DFT results

With HSE06, we obtain for the Ti2Ni2AlBi(110) surface [No. 122] (t_film = 10.3 Å) a calculated lowest direct band-gap energy E_dir of 0.434 eV.
With r²SCAN+D4, we obtain for the (10-10) surface of In2S3 [R-3c] (3.8 Å film) a calculated lowest direct band-gap energy E_dir of 2.310 eV. Experimentally, bulk In2S3 (β, I41/amd) has a smallest direct gap of 2.0 eV (300 K, optical).